Task: estimate the DFT (r2SCAN) result for a defect pair of a La substitutional on Hf and a C substitutional on O (La(Hf)–C(O)) in orthorhombic hafnium oxide (HfO2) [Pca21] (net charge +1, oxygen site of coordination number 4, defect symmetry C1).
Answer: average distance between the defect C atom and 2 neighboring O atoms 1.506 Å and total spin moment m_spin 0 μ_B

Task: estimate the HSE06 at r2SCAN's lattice result for C on O's site next to Ti on Hf's site in HfZrO4 [Pc] (polar orthorhombic phase, Hf and Zr in alternate (001) planes, charge +2, at a 3-fold site of O, C1 symmetry).
Answer: average distance between the defect C atom and 2 neighboring O atoms 1.446 Å

Q: What does PBEsol at r2SCAN's lattice give for C on O's site next to Y on Al's site in α-Al2O3 [R-3c] (charge +3, C1 symmetry)?
A: The average distance between the defect C atom and 2 neighboring O atoms is 1.415 Å.